Computed values

With ωB97M-V/SMD//B3LYP-D4, we obtain for the cleavage of the Al–P bond by HF in water for the Al(OH)2(H2O)-PH2 cluster model of AlP (3 further explicit waters, etchant at 1 mol/L, a path on which the metal first binds the new group) (remark: this method missed its lab check; the metal has fewer neighbors than in many solids, so may react far more easily than its film; the metal may hold too few waters; ωB97M-V's barriers on metals are below measured ones) a gas-phase ΔEel part of the activation Gibbs energy at 25 °C of 53.0 kJ mol⁻¹, an implicit solvation term in ΔG‡ (25 °C) of -0.8 kJ mol⁻¹, a ΔZPVE term in ΔG‡ (25 °C) of -11.5 kJ mol⁻¹, a thermal enthalpy term in the activation free energy at 25 °C of -2.3 kJ mol⁻¹ and a -TΔS term in the Gibbs free energy barrier at 25 °C of 7.2 kJ mol⁻¹. With G0W0@ωB97X-D3(BJ)//ωB97X-D3(BJ), we obtain for gaseous Ti(vinyl)(OMe)3 (name: trimethoxo(vinyl)titanium) (remark: not checked against measurements) a BE of occupied level 1 (levels counted from the highest, degeneracies grouped) of 9.5 eV, a BE of occupied level 2 (levels counted from the highest, degeneracies grouped) of 9.5 eV, a BE of occupied level 3 (levels counted from the highest, degeneracies grouped) of 10.5 eV, a BE of occupied level 4 (levels counted from the highest, degeneracies grouped) of 10.8 eV, a BE of occupied level 5 (levels counted from the highest, degeneracies grouped) of 11.3 eV and a BE of occupied level 6 (levels counted from the highest, degeneracies grouped) of 13.3 eV. With binary-encounter-Bethe (BEB) theory on G0W0 levels//ωB97X-D3(BJ), we obtain for gaseous FeBr(CO)3 (name: bromotricarbonyliron) (remark: not checked against measurements; a ground state's spin is unsure) a ⟨σ_ion v⟩ for Maxwellian electrons at kT_e = 2 eV of 5.5e-16 m³/s, a ⟨σ_ion v⟩ for Maxwellian electrons at kT_e = 3 eV of 3.7e-15 m³/s, a ⟨σ_ion v⟩ for Maxwellian electrons at kT_e = 5 eV of 2.1e-14 m³/s and a ⟨σ_ion v⟩ for Maxwellian electrons at kT_e = 10 eV of 1.1e-13 m³/s. Calculations on the gas-phase protolysis Cu(P(CH3)3)(acac) + N2H4 → Cu(P(CH3)3)(NH2NH) + Hacac (Hacac: acetylacetone (enol), acac: acetylacetonate) with PW6B95-D3(BJ)//ωB97X-D3(BJ) (remark: the same calculation in ωB97M-V missed its lab check on transition metals' reaction enthalpies) yield an enthalpy change of the reaction at 298 K of 118.4 kJ mol⁻¹.